Simulation summary

- ordered In0.5Ga0.5N [P3m1], uniaxial strain ∥ [11-20]: -2%: PBEsol energy relative to the unstrained structure 3.419 meV/atom, uniaxial stress (tension positive) -4.032 GPa
- CuPt-ordered InP0.5As0.5, -1.5% (0001) biaxial strain: PBE (remark: without LO-TO splitting) ω_max(Γ) 296 cm⁻¹